formula  symmetry  system  method  remark  result
hexagonal tungsten aluminum carbide W$_{2}$AlC  #194  -2.25% biaxial strain parallel to (10$\bar{1}$0)  AM05  -  density of states within about 0.2 eV of the Fermi level 0.547 states/eV per atom; energy relative to the unstrained cell 18.37 meV/atom; mean in-plane stress, positive in tension -10.29 GPa
monoclinic silver gold selenide AgAuSe$_{2}$  #12  using the AgAuS$_{2}$ cell parameters  vdW-DF  doubtful: it relaxed to a cell whose proportions differ from the given one's by over 8%; without LO-TO splitting  highest zone-center phonon 213 cm-1
TiPtS2Se2  C2/m  -  rVV10  -  lowest optical phonon at the zone centre (negative if imaginary) -166.6 cm⁻¹
AuIrS2  R-3m  -  HSE06  -  calculated smallest direct gap 2.584 eV
hexagonal WPtCu intermetallic  #187  -  r²SCAN  doubtful: the k-mesh, or the interpolation on it, may be too coarse  resistivity at 300 K 18.5 μΩ cm
triclinic ordered BeZn$_{2}$Se$_{2}$S$_{0.5}$Te$_{0.5}$  #1  -  PBEsol  -  lowest optical phonon at the zone centre (negative if imaginary) 61.66 cm⁻¹; mean electronic relative permittivity 7.032; long-wavelength refractive index (mean over directions) 2.652
orthorhombic Mo$_{2}$PtAu intermetallic  #65  -  LDA  -  density of states within about 0.2 eV of the Fermi level 0.891 states/eV per atom; mean Fermi velocity 3.792 10⁵ m/s
rhombohedral copper hafnium bromide Cu$_{2}$HfBr$_{6}$  #148  -  PBEsol  -  volume 26.3 Å³/atom
InGaAl3Sb5  Imm2  -  PBEsol  -  hole mass (harmonic mean over directions) 0.109 m_e; shear modulus (Hill average) 27.41 GPa; Young's modulus (Hill average) 69.73 GPa; Poisson's ratio (Hill average) 0.272; Vickers hardness (empirical estimate) 4.139 GPa
hexagonal Pt$_{5}$Rh intermetallic  #189  -  HSE06  without LO-TO splitting  highest zone-center phonon 186 cm-1
monoclinic ordered Mg$_{0.25}$Cd$_{0.5}$Hg$_{0.25}$S$_{0.5}$Se$_{0.5}$  #6  -  r2SCAN+D4  -  electron effective mass 0.14 m_e
Lu2CrO6  I-42m  +3% shear strain between [110] and [001]  DSH  -  calculated band gap 4.82 eV
SrBi2Ga2O7  R32  on the lattice of SrBi2Al2O7  DD-r2SCANH  -  calculated smallest direct gap 5.676 eV
LaAuO2  R-3m  +0.5% biaxial strain in the (0001) plane  HSE06  -  calculated band gap 3.70 eV
rhombohedral lutetium indium sulfide Lu$_{3}$InS$_{6}$  #146  using the Y$_{3}$InS$_{6}$ cell parameters  PBEsol  without LO-TO splitting  highest zone-center phonon 309 cm-1
rhombohedral barium indium oxide Ba$_{3}$In$_{4}$O$_{9}$  #146  -  PBEsol  -  shear modulus (Hill average) 45.29 GPa; Young's modulus (Hill average) 120.2 GPa; elastic constant C11 196.6 GPa; elastic constant C12 92.70 GPa; elastic constant C13 61.52 GPa